Within r2SCAN+rVV10, a shorted Ga0.67Sc0.33N thin-film capacitor (wurtzite structure, (0001) orientation) with ZrB2(0001) electrodes terminated by boron (8 cation planes thick, ordered alloy with zigzag chains of the rarer cation, AlB2-type ZrB2 strained to fit the film, abrupt single-domain model, at the interface that the polarization points toward) (remark: not checked against measurements) is found to have a number of contacts per unit area between film Ga and electrode B atoms of 7.0 per nm², a smallest interatomic separation between film-side Ga and electrode-side B of 2.23 Å, an average Ga(film)–B(electrode) contact distance of 2.23 Å, a number of contacts per unit area between film Sc and electrode B atoms of 7.0 per nm², a smallest interatomic separation between film-side Sc and electrode-side B of 2.44 Å and an average Sc(film)–B(electrode) contact distance of 2.73 Å.